DFT results

Compound, Symmetry, Theory, Remark, "Theoretical gap between filled and empty bands at the mesh's k-points, which can be wider than the band gap (0 if under 0.1 eV) [eV]"
GdWVO₆, No. 163, PBE+U, -, 1.99
Cs₂Cr₂Sb₂O₇, No. 12, PBE+U, -, 1.56
Be₈ErV₄, No. 139, PBE, 4f levels left out, 0.00
Ca₃Ir₂CrO₉, No. 63, PBE+U, -, 0.00
GdMn₄In₈, No. 139, PBE+U, -, 0.00
MnFeCr₄O₈, No. 44, PBE+U, -, 2.52
CdCr₂As₂O₁₀, No. 70, r2SCAN, -, 0.00
Sr₅Cr₂BiO₁₀, No. 139, PBE+U, -, 0.00
BaMn₃O₄, No. 167, PBE+U, -, 0.43
LaMnF₇, No. 4, r2SCAN, -, 2.91
FeAl₃B₆O₁₅, No. 146, r2SCAN, -, 2.05
Lu3Sb3V2O14, C2, PBE+U, -, 0.00